First-principles data

We ran HSE06 on VCu$_7$ (Fm$\bar{3}$m, No. 225) and found that its formation energy per atom is 0.1 eV/atom.

When LaAu$_2$Pt$_3$ (Cmmm, No. 65) is calculated with vdW-DF2, the formation energy per atom is -0.7 eV/atom.

When RbNaMgSe$_2$ (I$\bar{4}$m2, No. 119) is calculated with TPSS (remark: doubtful: it includes the strain energy of another functional's geometry), the formation energy per atom is -1.2 eV/atom.

We ran r2SCAN on Mg$_5$Zn (P$\bar{6}$m2, No. 187) and found that its formation energy per atom is 0.0 eV/atom.